DFT results

Calculations on the reaction C4H12NSi* + NH3 → C4H14N2Si + H* at a full inhibitor layer of bis(dimethylamino)dimethylsilane (bound by SiMe2(NMe2)2 + H* → SiC4H12N* + C2H7N; 2.1 per nm²) on a-SiO2 with a surface OH coverage of 4.1 per nm² (cell footprint 1.45 nm², gas pressure set to 10 Pa) with transition-state theory on r2SCAN+rVV10 (remark: this method missed its lab check on layers' densities and losses; one patch of a glass that a learned potential made; the slab has a lower form) yield a Arrhenius activation energy of the reaction from the adsorbed state (250 °C) of 1.19 eV, a log10 of the prefactor of the reaction from the adsorbed state in s⁻¹ (250 °C) of 11.0, a log10 of the rate constant of the reaction from the adsorbed state in s⁻¹ (250 °C) of -0.5, a log10 of the reverse rate constant in s⁻¹ (250 °C) of 4.9, a Arrhenius activation energy of desorption of the gaseous product (250 °C) of 0.97 eV and a log10 of the prefactor of desorption of the gaseous product in s⁻¹ (250 °C) of 18.7.
Calculations on the reaction N-H* + SiH2I2 → N-SiH2I* + HI on amorphous Si3N4 with 4.3 NH2 and 4.3 NH per nm² (1.16 nm² cell, gas at 10 Pa) with transition-state theory on optB88-vdW//r2SCAN+rVV10 (remark: r2SCAN+rVV10 missed its lab check on sticking probabilities; its edge-sharing tetrahedra may be unusually reactive; one patch of a glass that a learned potential made; the adsorbed molecule has a nearly broken bond; the slab has a lower form) yield a Arrhenius activation energy of the reaction from the adsorbed state (250 °C) of 0.40 eV and a log10 of the rate constant of the reaction from the adsorbed state in s⁻¹ (250 °C) of 7.9.
Calculations on the reaction Ru(EtCp)2 → C14H17Ru* + H* (by C-H scission; Ru(EtCp)2 = bis(ethylcyclopentadienyl)ruthenium) at a full inhibitor layer of bis(dimethylamino)dimethylsilane (bound by SiMe2(NMe2)2 → SiC6H17N2* + ½ H2; 1.9 per nm²), less one molecule per cell, on clean (0001) facet of Ru (cell footprint 1.57 nm², gas pressure set to 10 Pa) with transition-state theory on optB88-vdW//r2SCAN+rVV10 (remark: not checked against measurements; an unconfirmed saddle; with estimated vibrations) yield a Arrhenius activation energy of the reaction from the adsorbed state (250 °C) of 0.36 eV, a log10 of the rate constant of the reaction from the adsorbed state in s⁻¹ (250 °C) of 9.3, a log10 of the reverse rate constant in s⁻¹ (250 °C) of 8.9 and a log10 of the reaction probability per collision (250 °C) of 0.0.